Simulation summary

Task: estimate the r2SCAN meta-GGA result for V7Mo in R-3m.
Answer: Mo-site V_zz -4.50 ×10²¹ V/m², η_Q(Mo) 0.00, magnitude of the Mo quadrupole coupling constant 2.39 MHz and Mo NQR frequency ν_NQR (highest line) 0.718 MHz

Task: estimate the r2SCAN meta-GGA result for Mn2PdZn9 in C2/m.
Answer: Mn-site V_zz -1.37 ×10²¹ V/m², η_Q(Mn) 0.74, magnitude of the Mn quadrupole coupling constant 10.9 MHz, Mn NQR frequency ν_NQR (highest line) 3.02 MHz, Pd-site V_zz 3.90 ×10²¹ V/m² and η_Q(Pd) 0.85

Q: What does r²SCAN+rVV10 give for RbHg2F8 in C2/m?
A: The Rb-site V_zz is 3.93 ×10²¹ V/m², the η_Q(Rb) is 0.09, the magnitude of the Rb quadrupole coupling constant is 12.7 MHz and the Rb NQR frequency ν_NQR (highest line) is 6.35 MHz.

Task: estimate the r²SCAN+rVV10 result for Na2UI6 in R-3.
Answer: Na-site V_zz 0.041 ×10²¹ V/m², η_Q(Na) 0.03, magnitude of the Na quadrupole coupling constant 0.104 MHz, Na NQR frequency ν_NQR (highest line) 0.052 MHz, I-site V_zz 10.5 ×10²¹ V/m² and η_Q(I) 0.09

Q: What does r²SCAN+rVV10 give for Ti4SnTe8 in F-43m?
A: The Ti-site V_zz is 1.94 ×10²¹ V/m², the η_Q(Ti) is 0.84, the magnitude of the Ti quadrupole coupling constant is 11.6 MHz, the Ti NQR frequency ν_NQR (highest line) is 2.29 MHz, the Sn-site V_zz is -0.67 ×10²¹ V/m² and the η_Q(Sn) is 0.00.

Q: What does r2SCAN meta-GGA give for Sc2Ir5ZnB2 in P4/mbm?
A: The Sc-site V_zz is -1.30 ×10²¹ V/m², the η_Q(Sc) is 0.30, the magnitude of the Sc quadrupole coupling constant is 6.91 MHz, the Sc NQR frequency ν_NQR (highest line) is 1.47 MHz, the Zn-site V_zz is 1.96 ×10²¹ V/m² and the η_Q(Zn) is 0.00.

Q: What does r²SCAN+rVV10 give for HfSnS3 in Pnma?
A: The Hf-site V_zz is -2.88 ×10²¹ V/m², the η_Q(Hf) is 0.35, the magnitude of the Hf quadrupole coupling constant is 234 MHz, the Hf NQR frequency ν_NQR (highest line) is 49.6 MHz, the Sn-site V_zz is -12.5 ×10²¹ V/m² and the η_Q(Sn) is 0.65.

Task: estimate the r2SCAN meta-GGA result for Mg6AgZn2 in P-3m1.
Answer: Ag-site V_zz 1.17 ×10²¹ V/m², η_Q(Ag) 0.00, Zn-site V_zz 0.10 ×10²¹ V/m², η_Q(Zn) 0.00, magnitude of the Zn quadrupole coupling constant 0.298 MHz and Zn NQR frequency ν_NQR (highest line) 0.090 MHz

Q: What does r2SCAN meta-GGA give for FeAsO in P21/c?
A: The O-site V_zz is 6.81 ×10²¹ V/m², the η_Q(O) is 0.38, the magnitude of the O quadrupole coupling constant is 4.22 MHz and the O NQR frequency ν_NQR (highest line) is 1.23 MHz.

Task: estimate the r2SCAN meta-GGA result for CoNiSi in Pnma.
Answer: Co-site V_zz 2.99 ×10²¹ V/m², η_Q(Co) 0.83, magnitude of the Co quadrupole coupling constant 30.4 MHz, Co NQR frequency ν_NQR (highest line) 6.02 MHz, Ni-site V_zz -1.29 ×10²¹ V/m² and η_Q(Ni) 0.85

Q: What does r2SCAN meta-GGA give for Rh6BSb2 in C2/m?
A: The B-site V_zz is 0.05 ×10²¹ V/m², the η_Q(B) is 0.68, the magnitude of the B quadrupole coupling constant is 0.048 MHz, the B NQR frequency ν_NQR (highest line) is 0.026 MHz, the Sb-site V_zz is -6.07 ×10²¹ V/m² and the η_Q(Sb) is 0.21.

Q: What does r²SCAN+rVV10 give for Ag2Sc2USe6 in C2/m?
A: The Ag-site V_zz is -6.53 ×10²¹ V/m², the η_Q(Ag) is 0.63, the Sc-site V_zz is 0.70 ×10²¹ V/m², the η_Q(Sc) is 0.12, the magnitude of the Sc quadrupole coupling constant is 3.70 MHz and the Sc NQR frequency ν_NQR (highest line) is 0.792 MHz.